First-principles data

Q: What does PET-OMat-S (machine-learned potential) give for Ag5Sn (R32)?
A: The single-crystal elastic constant C44 is 21.77 GPa, the νH is 0.373, the polycrystalline longitudinal sound velocity is 3.298 km s⁻¹, the aggregate shear-wave velocity VS is 1.486 km s⁻¹ and the θD from elastic constants is 187.7 K.

Task: estimate the HSE06 result for Hf2GaC (R3m) (at 6 GPa).
Answer: calculated VBM–CBM gap 0.0 eV